DFT results

formula, theory, remark, binding energy of the free neutral atom to the sheet (positive if bound) [eV]
Hf adatom on free-standing monolayer 2H-MoS2, rev-vdW-DF2, the same atoms are lower as another defect; not checked against measurements, 2.91
single O atom adsorbed on a free-standing 2H-WSe2 monolayer at +4% biaxial strain, DFT-HSE06, the same atoms are lower as another defect; not checked against measurements, 2.16
intralayer Ni interstitial in free-standing monolayer 2H-MoTe2, DFT-HSE06, not checked against measurements, 2.45
an adatom of H on free-standing monolayer GaTe, r²SCAN+rVV10, the same atoms are lower as another defect; not checked against measurements, 0.55
an adatom of Li on free-standing monolayer 2H-WS2, rev-vdW-DF2, depends on the cell's size; not checked against measurements, 1.45
interstitial H inside the layer of free-standing monolayer InSe, rev-vdW-DF2, not checked against measurements, 0.92
adatom of S on the S face on free-standing monolayer WSSe (Janus 2H), DFT-HSE06, not checked against measurements, 1.53
intralayer Ni interstitial in free-standing monolayer 2H-MoSe2, DFT-HSE06, the same atoms are lower as another defect; not checked against measurements, 0.96
antimony ad-atom on a free-standing GaS sheet one layer thick, r²SCAN+rVV10, not checked against measurements, 0.18
free-standing 1T-PtSe2 monolayer with an Co interstitial inside the layer, r²SCAN+rVV10, depends on the cell's size; not checked against measurements, 3.08
gallium ad-atom on a free-standing GaSe sheet one layer thick, DFT-HSE06, not checked against measurements, 0.58
an adatom of H on free-standing monolayer arsenene (buckled honeycomb), DFT-HSE06, not checked against measurements, 1.16